Calculated properties

TPSS predicts that Au substituting for Ge in GeSb2Te4 in R-3m (1 in 4) has a density of states within about 0.4 eV of the Fermi level of 0.466 states/eV per atom.
PBEsol predicts that zincblende mercuric selenide in F-43m, No. 216 has a formation energy of -0.20 eV/atom. Experimentally, it has a formation enthalpy of -58.6 kJ/mol (sphalerite).
PBEsol predicts that hexagonal close-packed aluminum has a density of states within about 0.4 eV of the Fermi level of 0.420 states/eV per atom.
SevenNet-0+D3(BJ) (machine-learned potential) gives rhombohedral CdMgO<sub>6</sub>Sn<sub>2</sub> in R3, No. 146 a volume of 12.3 Å³/atom.
PBEsol gives a (110) slab of tetragonal zinc tin antimonide (ZnSnSb<sub>2</sub>) in I-42d, No. 122 (8.9 Å film) a surface energy of 0.54 J/m2.
SCAN gives orthorhombic Br<sub>3</sub>CaMgPSn in Pmmm, No. 47 a density of states within about 0.4 eV of the Fermi level of 0.093 states/eV per atom.
HSE06@PBE predicts that monoclinic aluminium tantalate (AlTaO<sub>4</sub>) in P2/c, No. 13 has a computed band gap of 5.44 eV.
PBE predicts that a neutral In vacancy in monoclinic InN<sub>4</sub>Sc<sub>2</sub>Y in C2/m, No. 12 (32-atom cell) has a mean outward shift of the defect site's first shell of neighbours of 0.139 Å and a largest shift of a host atom of 0.159 Å.
r2SCAN predicts that substitutional Ge on the As site (site 5 of 6) in trigonal AlAs<sub>3</sub>In<sub>2</sub> in P3m1, No. 156 (1 in 24) has a lattice constant a of 4.207 Å, a lattice constant c of 20.78 Å, a mean distance from the doped site to its 4 nearest neighbours of 2.596 Å and a change in volume per atom of -0.015 %.
PBEsol gives substitutional Sb on the S site (site 2 of 3) in monoclinic Cd<sub>5</sub>S<sub>5</sub>SeZn in P2, No. 3 (1 in 10) a substitution energy of 2.31 eV.
LDA predicts that tetragonal MoO<sub>6</sub>W in P4mm, No. 99 (remark: doubtful: the cell and its end members may not have kept one structure) has an energy of mixing from WO3 and MoO3 in the P4/nmm structure of 3.101 meV/atom.
PBEsol predicts that δ′-niobium mononitride in P6<sub>3</sub>/mmc, No. 194 has a density of states within about 0.2 eV of the Fermi level of 0.206 states/eV per atom and a mean Fermi velocity of 4.713 10⁵ m/s.
PBEsol gives a neutral B-on-Fe antisite in calcite-type FeBO3 in R-3c (40-atom cell, from the pure elements) a formation energy of -0.35 eV.
PBE predicts that orthorhombic CoRuSi<sub>4</sub> in Pmmn, No. 59 has a density of 5.415 g/cm³, a mean distance to the nearest neighbour of 2.306 Å, a lattice constant a of 3.793 Å, a lattice constant b of 5.301 Å, a lattice constant c of 8.306 Å and a mean distance from Ru to its 8 nearest neighbours of 2.507 Å.
PBEsol gives a neutral Ba vacancy (site 1 of 3) in 6H-Ba<sub>4</sub>O<sub>9</sub>Ta<sub>2</sub> in P6<sub>3</sub>/m, No. 176 (30-atom cell) a computed gap between filled and empty levels of 0.000 eV.
PBEsol gives the (100) surface of GeC3 in Imm2 (7.1 Å film) a mean distance to the nearest neighbour of 1.589 Å, a distance between the film's outermost nuclei of 6.066 Å and a shortest distance between two atoms of 1.347 Å.
PW91 gives a nanosheet of Se<sub>3</sub>TeZr<sub>2</sub> (remark: doubtful: it includes the strain energy of another functional's geometry) a formation energy of -1.27 eV/atom.
PBE predicts that rhombohedral BrCl<sub>2</sub>ISr<sub>2</sub> in R3m, No. 160 has a volume of 35.6 Å³/atom.
r2SCAN gives a (100) slab of tetragonal Cu<sub>2</sub>LaSn<sub>2</sub> in P4/nmm, No. 129 (6.8 Å film) a work function of 4.02 eV.
vdW-DF-cx predicts that a (010) slab of orthorhombic CGe<sub>2</sub>Si<sub>2</sub>Sn in Imm2, No. 44 (5.8 Å film) has a computed band gap of 0.00 eV.
LDA predicts that trigonal AlGa<sub>2</sub>P<sub>3</sub> in P3m1, No. 156 has a computed widest gap near the Fermi level of 1.442 eV and a computed gap between filled and empty levels of 1.442 eV.
LDA gives a neutral Ga vacancy (site 3 of 4) in trigonal Ga<sub>4</sub>SSe<sub>3</sub> in P3m1, No. 156 (32-atom cell) a computed widest gap near the Fermi level of 0.251 eV and a computed gap between filled and empty levels of 0.000 eV.
rev-vdW-DF2 gives W3MoTe8 in P-6m2 a lattice constant a of 3.536 Å and a lattice constant c of 28.21 Å.
PET-OMAD-S (machine-learned potential) predicts that monoclinic Al<sub>10</sub>As<sub>2</sub>P<sub>3</sub>Sb<sub>5</sub> in Pm, No. 6 has a bulk modulus of 62 GPa.